the Ca-Mg-Au compound Ca2MgAu3 in P-3m1 was studied in r²SCAN, where its formation energy equals -0.72 eV per atom.
Within r²SCAN, the Sc-Hf-Ni compound ScHf3Ni4 in Pm is found to have a formation energy of -0.48 eV per atom.
Within r²SCAN, the La-Co-Ru compound La2CoRu in P2_1/m is found to have a formation energy of -0.07 eV per atom.
Within r²SCAN, La3Pt2Cu4 in C2/m is found to have a formation energy of -0.61 eV per atom.